DFT results

Y3Al5O12 garnet, point defect Li_Al, 24d site, 4-fold O coordination, mean distance 1.77 Å | DD-RSH-CAM | shortest Li–O bond length, q = -1 1.85 angstrom | displacement of Li from the lattice site in charge state -1 0.23 angstrom | shortest Li–O bond length, q = -2 1.94 angstrom | displacement of Li from the lattice site in charge state -2 0.00 angstrom
rhombohedral BaTiO3 in R3m, rhombohedral, point defect Li_i | DD-RSH-CAM | shortest Li–O bond length, q = +1 1.91 angstrom | shortest Li–O bond length, q = 0 1.92 angstrom